First-principles data

DFT-PBEsol gives Rh2O3(II)-type Al<sub>2</sub>O<sub>3</sub> a mass per unit volume of 4.044 g/cm3, an average nearest-neighbour interatomic distance of 1.865 Å, a unit-cell parameter a of 7.030 Å, a lattice parameter b of 4.813 Å, a c of 4.949 Å and a mean nearest-neighbour (NN) distance of aluminum for a coordination number of 6 of 1.930 Å. Measurements on Al2O3 (phase not stated) find a density of 3.96 g/cm³.
DFT-PBEsol gives the neutral indium vacancy (site 2 of 2) in trigonal Al1 Ga1 In6 N8 in P3m1, trigonal (periodic cell with 32 atoms) a mean outward displacement of first-shell atoms from the defect site of 0.200 Å and a maximum atomic displacement in the host lattice of 0.275 Å.
PBE+D3(BJ) predicts that a free-standing 2D crystal of 1T-SnSe<sub>2</sub> in P-3m1, trigonal (thickness of 2 layers) has an average nearest-neighbour interatomic distance of 2.726 Å, a geometric thickness (center to center of the outermost atoms) of 9.198 Å and an average layer-to-layer distance of 6.008 Å.
r2SCAN+rVV10 predicts that rosiaite-type SrSb<sub>2</sub>O<sub>6</sub> has a K<sub>0</sub> of 106 GPa.
DFT-PBE predicts that a (001)-oriented film of FeB (t ≈ 7 Å, outermost B atoms replaced with Ga) has an average nearest-neighbour interatomic distance of 2.051 Å, a geometric thickness (center to center of the outermost atoms) of 7.598 Å and a nearest-neighbour separation between a substitutional atom and the host film of 2.350 Å.
PET-OMAD-S (machine-learned potential) predicts that the (11-20) face of rhombohedral CrTiC<sub>2</sub> in R-3m, rhombohedral (4.4 Å slab) has a surface energy of 3.12 J m-2.
HSEsol gives the (110) face of TiO<sub>2</sub>(B) (3.6 Å slab) a CBM depth below vacuum of 3.89 eV. Experimentally, TiO2 (phase not stated) has an electron affinity of 4.8 eV (single crystal, (110) face, derived from measured work function minus bulk Fermi level depth, UPS and conductivity).
DFT-PBEsol gives monoclinic In<sub>6</sub>SbAs<sub>4</sub>P in Cm, monoclinic a K<sub>0</sub> of 54 GPa.
PBE+D3(BJ) predicts that a free-standing 2D crystal of monoclinic ordered Hf<sub>0.5</sub>Zr<sub>0.5</sub>Se<sub>3</sub> in Pm, monoclinic (1-layer-thick film) has a cleavage energy of 0.44 J m-2.
PBE+D3(BJ) gives a Cl-for-S substitution (ClS) in trigonal HfSSe in P3m1, trigonal (1 in every 9 substituted) a unit-cell parameter a of 3.644 Å, a c of 5.960 Å, a doped-site bond distance d<sub>avg</sub>, averaged over the 3 nearest neighbours of 2.671 Å and a change in cell volume per atom of -0.080 %.
PBE+D3(BJ) gives a Sb-for-Te substitution (SbTe) in trigonal Hf<sub>2</sub>SSe<sub>2</sub>Te in P3m1, trigonal (1 in every 4 substituted) (remark: doubtful: the average over energy may be far from the value at the Fermi level itself, and can even change the other way) a DOS near E<sub>F</sub> (about ±0.4 eV) of 0.249 states/eV per atom.
DFT-r2SCAN predicts that an I-for-Te substitution (ITe) (site 4 of 4) in triclinic Sb<sub>6</sub>S<sub>2</sub>Se<sub>3</sub>Te<sub>4</sub> in P1, triclinic (1 in every 8 substituted) (remark: doubtful: it includes the strain energy of another functional's geometry) has a substitution energy of 0.21 eV.
DFT-PBEsol predicts that an As-for-S substitution (AsS) (next to 3 Sn) in rhombohedral Sn<sub>3</sub>ZrS<sub>8</sub> in R-3m, rhombohedral (1 in every 16 substituted) has a unit-cell parameter a of 7.289 Å, a c of 18.08 Å, a doped-site bond distance d<sub>avg</sub>, averaged over the 3 nearest neighbours of 2.706 Å and a change in cell volume per atom of 0.289 %.
DFT-r2SCAN gives the (110) face of tetragonal ordered Hf<sub>0.5</sub>Zr<sub>0.5</sub>C in P4/mmm, tetragonal (4.7 Å slab) a surface energy of 1.85 J m-2.
PBE+D3(BJ) gives a free-standing 2D crystal of monoclinic BiSb<sub>3</sub>Se<sub>2</sub>Te<sub>4</sub> in Cm, monoclinic (thickness of 2 layers) a cleavage energy of 0.45 J m-2.
DFT (LDA) gives a free-standing 2D crystal of CdCl2-type NiCl<sub>2</sub> (thickness of 3 layers) a magnetic moment per atom of 0.67 μB per atom.
DFT-PBE predicts that a (001)-oriented film of Ni (t ≈ 9 Å, outermost Ni atoms replaced with Fe) has a DOS near E<sub>F</sub> (about ±0.2 eV) of 1.222 states/eV per atom, a spin polarization ratio near the Fermi energy of -69.91 % and a maximum local spin moment of 2.824 μ_B.
PBE0@PBE gives a free-standing 2D crystal of WSeTe (remark: doubtful) a VBM depth below vacuum of 5.83 eV.
PBE+D3(BJ) gives a neutral vacancy on the Bi sublattice (VBi) (site 3 of 4) in trigonal Bi<sub>2</sub>SbTe<sub>3</sub> in P3m1, trigonal (cell size N<sub>atoms</sub> = 36) a calculated HOMO-LUMO energy gap ΔE<sub>HL</sub> of 0.000 eV.
DFT-PBE gives monoclinic ordered Ga<sub>0.5</sub>Al<sub>1.5</sub>O<sub>3</sub> in Cm, monoclinic a unit-cell parameter a of 12.10 Å, a lattice parameter b of 2.984 Å and a c of 5.722 Å.
DFT (LDA) gives the (001) face of monoclinic TiGeSi in C2/c, monoclinic (6.5 Å slab) a DOS near E<sub>F</sub> (about ±0.2 eV) of 0.961 states/eV per atom.
DFT-r2SCAN predicts that Sb substituting for Si (site 1 of 5) in SnSi5Ge5C in Pm (1 in 10) has a DOS near E<sub>F</sub> (about ±0.4 eV) of 0.112 states/eV per atom.
HSE06+D3(BJ) gives 6H-ZnS a calculated largest energy gap near the Fermi level of 3.428 eV and a calculated HOMO-LUMO energy gap ΔE<sub>HL</sub> of 3.428 eV. As measured, ZnS (P63mc) has a band gap of 3.84 eV (6H).
DFT-PBE gives an O-for-N substitution (ON) (site 1 of 3) in rhombohedral Zr<sub>6</sub>CN<sub>3</sub> in R3, rhombohedral (1 in every 9 substituted) a DOS near E<sub>F</sub> (about ±0.4 eV) of 0.517 states/eV per atom.
DFT-PBEsol predicts that a Cd-for-Tl substitution (CdTl) in cubic Cr<sub>2</sub>TlKF<sub>6</sub> in Fm-3m, cubic (1 in every 4 substituted) has a cell spin magnetic moment of 31 μ_B and a maximum local spin moment of 3.106 μ_B.
DFT-PBE predicts that a neutral O vacancy (site 3 of 3) in Ru3IrO8 in C2/m (24-atom cell, from the pure elements) has a formation enthalpy of 3.59 eV.
DFT-PBEsol predicts that cubic ordered GaAs<sub>0.75</sub>P<sub>0.25</sub> in P-43m, cubic has a unit-cell parameter a of 5.603 Å.
vdW-DF-cx predicts that the (11-20) face of rhombohedral CrLiSSe in R3m, rhombohedral (7.2 Å slab) has a magnetic moment per atom of 0.75 μB per atom.
DFT (LDA) predicts that a free-standing 2D crystal of trigonal ordered In<sub>0.5</sub>Ga<sub>0.5</sub>Se in P-3m1, trigonal (thickness of 3 layers) (remark: doubtful) has a VBM depth below vacuum of 5.76 eV.
DFT (LDA) gives the (10-10) surface of AgLiCl2 in R-3m (5.4 Å film) a CBM depth below vacuum of 3.98 eV.
DFT-PBEsol predicts that the (10-10) face of hcp Tc (11.8 Å slab) has a workfunction of 4.60 eV. As measured, Tc (P63/mmc) has a work function of 4.58 eV (polycrystal).
DFT-PBEsol gives the (11-20) face of rhombohedral GeSiCSn in R3m, rhombohedral (9.3 Å slab) a workfunction of 4.54 eV.